Computed values

Within r²SCAN+rVV10, orthorhombic K3InAs2 [Ibam, no. 72] is found to have a splitting of the top two valence bands of 0.00 eV.
orthorhombic Ca3Ge5 [Cmcm, no. 63] was studied in r2SCAN, where its calculated energy band gap equals 0.00 eV.
Within HSE06, orthorhombic Cs2GaSb2 [Pnma, no. 62] is found to have a calculated direct band gap of 1.53 eV, a calculated band gap with SOC of 1.50 eV and a calculated spin-orbit-corrected direct band-gap energy of 1.51 eV.
monoclinic MnPd8In2 [C2/m, no. 12] was studied in r2SCAN, where its average volume per atom equals 15.8 Å3/atom.
Within r²SCAN shifted to the HSE06 gap, orthorhombic Sr(AsF3)(AsF6)2 [P2_12_12_1, no. 19] is found to have a direct optical absorption onset E_onset at 1 μm⁻¹ of 7.38 eV, a calculated absorption threshold measured from the band-gap energy of 0.05 eV, a direct optical absorption onset E_onset at 10 μm⁻¹ of 7.46 eV, a direct absorption coefficient at 589 nm of 0.00 per μm and a theoretical maximum power conversion efficiency of a 0.5 μm thick solar cell from direct absorption of 0.0 %.
Cs3AuHCl [P21/m] was studied in r²SCAN+rVV10, where its formation energy relative to the convex hull equals 67 meV atom⁻¹, its cohesion energy equals 2.55 eV per atom, its mass per unit volume equals 4.43 g/cm³ and its energy of formation including the spin-orbit interaction equals -0.899 eV per atom.
Within r²SCAN shifted to the HSE06 gap + spin-orbit coupling, triclinic Bi4V2O11 [P1, no. 1] is found to have a static refractive index n(0) of 2.17, an ε_inf of 4.70, a refractive index n (λ = 589 nm) of 2.26, a long-wavelength refractive-index anisotropy of 0.088, a birefringence at a wavelength of 589 nm of 0.100 and an Abbe number Vd of 17. Measurements on Bi2VO5.5 (alloy) find a refractive index of 2.4 (film, at 532 nm).
TaRu3 [R-3m] was studied in r2SCAN, where its lightness (L*) equals 82, its redness (a*) equals 1, its CIELAB yellow-blue coordinate b* equals 1 and its CIELAB chroma C* equals 1.